When the Nb-W-Mo compound Nb₃WMo₆ (No. 38) is calculated with r²SCAN, the density is 10.59 g/cm³, the mean distance to the nearest neighbour is 2.740 Å, the lattice constant a is 4.513 Å, the lattice constant b is 4.510 Å, the lattice constant c is 16.00 Å and the mean distance from W to its 8 nearest neighbours is 2.765 Å.

When the Y-Hf-Zr-Pb compound Y₄Hf₃ZrPb₄ (No. 12) is calculated with r²SCAN, the density is 9.445 g/cm³, the mean distance to the nearest neighbour is 3.123 Å, the lattice constant a is 6.194 Å, the lattice constant b is 16.60 Å, the lattice constant c is 6.194 Å and the β of the conventional cell is 90.42 °.

We ran r²SCAN on the Mg-Rh-Cu compound Mg₄RhCu₃ (No. 123) and found that its density is 5.395 g/cm³, its mean distance to the nearest neighbour is 2.688 Å, its lattice constant a is 4.370 Å, its lattice constant c is 6.299 Å and its mean distance from the Rh site to its 8 nearest neighbours is 2.684 Å.

When KRuSe₂ (potassium ruthenium selenide) (No. 160) is calculated with r²SCAN, the density is 5.401 g/cm³, the mean distance to the nearest neighbour is 2.693 Å, the lattice constant a is 3.859 Å, the lattice constant c is 21.32 Å and the mean distance from the Ru site to its 6 nearest neighbours is 2.537 Å.

We ran r²SCAN on MoSe₃ (molybdenum selenide) (No. 182) and found that its density is 5.919 g/cm³, its lattice constant a is 6.299 Å and its lattice constant c is 5.435 Å.

When Ga2ZnS4 (I-42m) is measured, a = 5.297 Å (tetragonal, powder, XRD). When Ga2ZnS4 (defect chalcopyrite, I-4) is measured, the density is 3.8 g/cm³ (structure assignment uncertain). We ran HSE on defect stannite Ga₂ZnS₄ and found that its density is 3.746 g/cm³, its mean distance to the nearest neighbour is 2.303 Å, its lattice constant a is 5.205 Å, its lattice constant c is 10.90 Å and its mean distance from S to its 3 nearest neighbours is 2.312 Å.

When MoPbO₂ (molybdenum lead oxide) (No. 12) is calculated with rVV10, the density is 8.500 g/cm³, the mean distance to the nearest neighbour is 2.243 Å, the lattice constant a is 5.467 Å, the lattice constant b is 3.351 Å, the lattice constant c is 7.328 Å and the β of the conventional cell is 102.7 °.

Measurements on HfSeS (CdI2 type, P-3m1) find a = 3.694 Å. We ran r²SCAN+D3(BJ) on HfSeS (No. 164) (2 + 2 superlattice) and found that its density is 6.783 g/cm³, its mean distance to the nearest neighbour is 2.577 Å, its lattice constant a is 3.683 Å, its lattice constant c is 12.07 Å, its mean distance from S to its 3 nearest neighbours is 2.535 Å and its mean distance from Se to its 3 nearest neighbours is 2.661 Å.